{"compound": "bare Pd(111) slab", "system": "O atom (in OH; bonded to H, and to 3 Pd of the surface) of the adsorbed product of the step H2O → OH* + H* (H2O dissociates at a bond to H), adsorbed at a surface density of 0.95 × 10¹⁴ per cm²", "method": "r²SCAN+rVV10", "remark": "the product may have lower forms", "oxygen–hydrogen bond length [Å]": 0.96, "d_min(O_ads–Pd_surf) [Å]": 2.15, "maximum O–Pd bond distance to the substrate [Å]": 2.16, "height along the surface normal, measured from the adsorbate-free slab's topmost heavy atom [Å]": 1.4}
{"compound": "hydroxylated monoclinic ZrO2(-111), with 2.3 terminal OH, 2.3 bridging OH and 2.3 H2O per nm²", "system": "surface O atom (bonded to H and Zr, and to Zn of the adsorbate; level with the adsorbate-free surface's top heavy atom) beside the adsorbed product of the step O-H* + ZnEt2 → O-ZnEt* + C2H6, coverage 0.75 per nm²", "method": "r²SCAN+rVV10", "remark": "the product may have lower forms", "oxygen–hydrogen bond length [Å]": 0.96, "oxygen–zirconium bond length [Å]": 2.14, "surface–adsorbate O–Zn bond length [Å]": 1.97}
{"compound": "low-cristobalite SiO2 (101) facet carrying trimethylsilyloxy groups at 2.4/nm² and OH at 2.4/nm²", "system": "O atom (in a molecule with no bond to the surface; bonded to 2 H; accepting an H bond from O, donating 2 H bonds to O) of intact adsorbed H2O, adsorbed at a surface density of 0.61 × 10¹⁴ per cm²", "method": "r²SCAN+rVV10", "remark": "one of several forms of this termination", "oxygen–hydrogen bond length [Å]": 0.97, "acceptor···H separation in the H bond accepted from O–H [Å]": 1.66, "r(H···O) of the shortest donated H-bond [Å]": 1.87, "height along the surface normal, measured from the adsorbate-free slab's topmost heavy atom [Å]": -2.0}
{"compound": "amorphous HfO2 surface at a coverage of 6.7 OH per nm²", "system": "surface O atom (bonded to H and Hf, and to Ta of the adsorbate; donating an H bond to O; 0.1 Å below the adsorbate-free surface's top heavy atom) beside intact adsorbed Ta(NMe2)5, adsorbed at a surface density of 0.84 × 10¹⁴ per cm²", "method": "r²SCAN+rVV10", "remark": "one small patch, and a learned potential made the glass; a bond of the surface opens", "oxygen–hydrogen bond length [Å]": 1.02, "oxygen–hafnium bond length [Å]": 2.09, "surface–adsorbate O–Ta bond length [Å]": 2.05, "donated H-bond length (H···O) [Å]": 1.48}
{"compound": "anatase TiO2(001) hydroxylated to 4.7 terminal OH groups/nm²", "system": "surface O atom (bonded to H and Ti, and to Mg of the adsorbate; donating an H bond to O; 0.3 Å below the adsorbate-free surface's top heavy atom; one of 2 alike) beside the adsorbed product of the step O-H* + MgCp2 → O-Mg(C5H5)* + CpH, adsorbed at a surface density of 0.78 × 10¹⁴ per cm²", "method": "r²SCAN+rVV10", "remark": "the real surface's full reconstruction is left out; the product may have lower forms", "oxygen–hydrogen bond length [Å]": 1.01, "oxygen–titanium bond length [Å]": 1.85, "surface–adsorbate O–Mg bond length [Å]": 2.17, "donated H-bond length (H···O) [Å]": 1.55}
{"compound": "hydroxylated rutile SnO2(110), with 4.7 terminal OH and 4.7 bridging OH per nm²", "system": "O atom (in CH4InO; bonded to H and In; accepting 2 H bonds from O) of the adsorbed product of the step O-InMe2* + H2O → O-InMe(OH)* + CH4 (earlier: InMe3 binds at O-H and loses Me as CH4), coverage 0.78 per nm²", "method": "r²SCAN+rVV10", "remark": "the product may have lower forms", "oxygen–hydrogen bond length [Å]": 0.96, "oxygen–indium bond length [Å]": 2.07, "d_min(H···A) for H-bonds accepted from O [Å]": 1.63, "height along the surface normal, measured from the adsorbate-free slab's topmost heavy atom [Å]": 1.3}
{"compound": "In2O3(111) (bixbyite, hydroxylated, bridging OH: 3.4 nm⁻²)", "system": "surface O atom (bonded to H and In, and to Ga of the adsorbate; 0.8 Å above the adsorbate-free surface's top heavy atom) beside the adsorbed product of the step O-GaMe2* + H2O → O-GaMe(OH)* + CH4 (earlier: GaMe3 binds at O-H and loses Me as CH4), adsorbed at a surface density of 0.56 × 10¹⁴ per cm²", "method": "r²SCAN+rVV10", "remark": "the product may have lower forms", "oxygen–hydrogen bond length [Å]": 0.97, "oxygen–indium bond length [Å]": 2.20, "surface–adsorbate O–Ga bond length [Å]": 1.93}
{"compound": "amorphous InGaZnO4 with 6.9 OH per nm²", "system": "surface O atom (bonded to H and Ga, and to W of the adsorbate; donating an H bond to O; 1.4 Å below the adsorbate-free surface's top heavy atom) beside the adsorbed product of the step O-W(NtBu)2(NMe2)* + H2O → O-W(NtBu)2(OH)* + HNMe2 (earlier: W(NtBu)2(NMe2)2 binds at O-H and loses NMe2 as HNMe2), coverage 0.86 per nm²", "method": "r²SCAN+rVV10", "remark": "one small patch, and a learned potential made the glass; the surface is metastable, as it has a lower form; the product may have lower forms", "oxygen–hydrogen bond length [Å]": 0.97, "oxygen–gallium bond length [Å]": 2.01, "surface–adsorbate O–W bond length [Å]": 2.12, "donated H-bond length (H···O) [Å]": 2.22}
{"compound": "half-monolayer (2×1) phase of O in triply coordinated sites on Mo(110)", "system": "surface O atom (bonded to H and 2 Mo; donating an H bond to O; 0.5 Å above the adsorbate-free surface's top heavy atom) beside reacted 2,2,6,6-tetramethyl-3,5-heptanedione (enol) (split into C11H19O2 (on Mo) and H (on O)), adsorbed at a surface density of 0.55 × 10¹⁴ per cm²", "method": "r²SCAN+rVV10", "remark": "other products may be lower", "oxygen–hydrogen bond length [Å]": 0.97, "length of the shortest oxygen–molybdenum bond [Å]": 2.09, "maximum O–Mo bond length [Å]": 2.13, "donated H-bond length (H···O) [Å]": 2.12}
{"compound": "hydroxylated β-Ga2O3(010), with 5.8 terminal OH and 5.8 bridging OH per nm²", "system": "surface O atom (bonded to H and Ga, and to Zr of the adsorbate; 0.2 Å below the adsorbate-free surface's top heavy atom) beside the adsorbed product of the step O-H* + ZrCp(NMe2)3 → O-Zr(C5H5)(NMe2)2* + HNMe2, coverage 0.73 per nm²", "method": "r²SCAN+rVV10", "remark": "the product may have lower forms", "oxygen–hydrogen bond length [Å]": 0.96, "oxygen–gallium bond length [Å]": 1.90, "surface–adsorbate O–Zr bond length [Å]": 2.23}
{"compound": "Ru(0001)-(2×2) with 0.25 ML of O in hcp sites", "system": "O atom (bonded to H and P; donating an H bond to O; one of 2 alike) of intact adsorbed BuPO3H2, adsorbed at a surface density of 0.57 × 10¹⁴ per cm²", "method": "r²SCAN+rVV10", "oxygen–hydrogen bond length [Å]": 0.99, "oxygen–phosphorus bond length [Å]": 1.56, "donated H-bond length (H···O) [Å]": 1.66, "height along the surface normal, measured from the adsorbate-free slab's topmost heavy atom [Å]": 2.3}